Simulation summary

| Compound | Symmetry | System | expt. | Method | Remark | Result |
|---|---|---|---|---|---|---|
| willemite-II trisilicon tetranitride | I-43d, no. 220 | - | - | PBEsol | - | magnetization M 0.0 μ_B/atom |
| triclinic Rb5(NO2)(OH)4 | P1, no. 1 | - | - | the Bethe-Salpeter equation (on r2SCAN's bands) | - | BSE binding energy of the lowest singlet exciton 3.714 eV; lowest-exciton singlet-triplet energy gap ΔEST 1102.4 meV |
| triclinic molybdenum(VI) sulfide | P-1, no. 2 | - | - | HSE06+D3 | - | mean atomic volume 20 Å³/atom |
| hexagonal Nb2GeB2 | P-6m2, no. 187 | - | - | r²SCAN | - | ρ(300 K) for 8 nm × 8 nm wire from r2SCAN 31.9 μΩ·cm |
| α-NaFeO2 | R-3m | - | - | r2SCAN+U | - | m*_DOS,e 8.24 mₑ; closest approach in energy of the next band to the lowest conduction band in the vicinity of the CBM 0.80 eV; lightest principal electron mass 1.58 mₑ; energy of the next band above the CBM at the same k-point, relative to the CBM 0.90 eV; DOS effective mass md* for holes 6.55 mₑ; minimum energy spacing between the highest and second-highest valence bands near the band edge 0.00 eV |
| orthorhombic niobium(IV) oxide | Pbcn, no. 60 | wavelength: 633, thickness: 200 | - | PBEsol | - | variation of reflectance R with polarisation at 633 nm 26 points |
| AlICl4 | C2/c | - | - | rev-vdW-DF2 | - | mean atomic volume 27 Å³/atom |
| hexagonal SrCaAl2Ge2 | P-6m2, no. 187 | - | - | PBEsol with the coupling to phonons | - | γ 5.76 mJ/(mol K²) |
| monoclinic Tl2TiS3 | P21/m, no. 11 | - | - | r²SCAN | - | mean atomic volume 24 Å³/atom |
| rhombohedral cesium trifluorostannate | R3c, no. 161 | - | - | HSE06 | - | computed Eg^dir 4.64 eV |
| NaCu5S3 | P6322 | - | - | a learned potential, at 300 K with vibrations, on a structure that the potential relaxed and DFT didn't | - | volume at 300 K from a machine-learned potential including vibrational effects 16.78 Å³/atom |
| monoclinic GePSeS2 | P21/c, no. 14 | - | - | r2SCAN+D4 | - | mean atomic volume 24 Å³/atom |
| AgZnF3 | Pm-3m | - | - | r²SCAN | - | magnetization M 0.0 μ_B/atom |
| orthorhombic LaSn2 | Cmmm, no. 65 | - | - | PBEsol | - | formation energy per atom -0.7 eV per atom |
| monoclinic hafnium carbodiimide | C2/m, no. 12 | - | - | r²SCAN | without LO-TO splitting | highest optical phonon frequency at Γ 2118 1/cm |
| CaGeO3 perovskite | Pnma | - | - | r2SCAN, of the electrons alone, at long wavelengths | - | refractive index 2.019; birefringence Δn 0.008 |
| monoclinic Th2Zr3Si4 | P21/c, no. 14 | - | - | r²SCAN | - | crystallographic density Dx 7.42 g/cc; formation energy with respect to competing phases -46 meV per atom; atomization energy per atom 6.20 eV per atom; density of states at the Fermi level 0.66 per eV per atom |
| cubic K2ZrTeO6 | Fm-3m, no. 225 | - | - | r²SCAN | - | computed band gap 3.1 eV |
| triclinic Ga2Te11(NH2)2 | P1, no. 1 | - | - | r2SCAN+rVV10 | - | computed band gap 0.8 eV |
| trigonal dilithium hexafluorozirconate | - | gap: HSE06, wavelength: 410, thickness: 500 | - | r2SCAN with independent particles and HSE06's gap | - | ion-clamped dielectric constant within the independent-particle approximation (IPA) 2.25 |
| cubic Na2Pb2O3 | I213, no. 199 | - | - | r²SCAN | - | CBM effective mass 0.39 mₑ |
| tetragonal KZnVO4 | I-4, no. 82 | - | - | r²SCAN | - | crystallographic density Dx 2.92 g/cc; formation energy with respect to competing phases 39 meV per atom; atomization energy per atom 4.89 eV per atom |
| rhombohedral K4Nb3SbO12 | R3m, no. 160 | - | - | r²SCAN | - | magnetization M 0.0 μ_B/atom |
| hexagonal NaLiO | P63/mmc, no. 194 | - | - | vdW-DF3-opt2 | - | crystallographic density Dx 2.42 g/cc; formation energy with respect to competing phases 65 meV per atom |
| orthorhombic Ba2OI2 | Ibam, no. 72 | - | - | r²SCAN | - | magnetization M 0.0 μ_B/atom |
| monoclinic Li3S2 | P21/c, no. 14 | - | - | r²SCAN | - | formation energy per atom -1.3 eV per atom |
| tetragonal CaRe2Si2 | I4/mmm, no. 139 | - | - | PBEsol | - | crystallographic density Dx 9.16 g/cc; density of states at the Fermi level 0.63 per eV per atom |
| orthorhombic Cd2OCl2 | Fddd, no. 70 | - | - | r2SCAN+rVV10 | - | magnetization M 0.0 μ_B/atom |
| orthorhombic Zn2AsN3 | Cmc21, no. 36 | - | - | r²SCAN | - | CBM effective mass 0.21 mₑ |
| tetragonal Zn2TlSb2 | I4cm, no. 108 | - | - | r²SCAN | - | mean atomic volume 26 Å³/atom |
| orthorhombic Rb2HfAs2 | Ibam, no. 72 | temperature: 300 | - | Boltzmann equation in PET-OMAD, on a structure that the potential relaxed and DFT didn't | - | mean LTC at 300 K (phonon Boltzmann equation, machine-learned force field) 0.77 W/m-K; κph at 300 K along the most thermally conductive direction, from the BTE using a machine learning potential (MLP) 1.36 W/m-K; min. principal κL (300 K, BTE, MLIP) 0.38 W/m-K; κL,max/κL,min at 300 K (MLIP, BTE) 3.53; Tr(κL)/3 of the isotope-pure crystal at 300 K from the phonon Boltzmann equation with an ML interatomic potential 0.77 W/m-K; average phonon broadening relative to mode frequency at 300 K from the BTE with a machine-learning force field 3.5 % |
| defect chalcopyrite cadmium selenogallate | - | - | density 5.32 g/cm³ (defect chalcopyrite) | r2SCAN+D4 | - | crystallographic density Dx 5.26 g/cc; formation energy with respect to competing phases -19 meV per atom |